Simulation summary

According to PBEsol (partly with r²SCAN force constants) + T-matrix and Boltzmann transport, the point defect Liᵢ in β-Si₃N₄ (charge +1, no free-carrier scattering, 1e20 defects/cm³, averaged over directions) (remark: the same calculation in r2SCAN missed its lab check on dopants that give free carriers; the defect's scattering is probably a little low; this method makes the pure crystal's conductivity far too high; rough, as an atom is too loosely held to be harmonic) has an increase in thermal resistivity at 300 K of 0.99 m K/kW.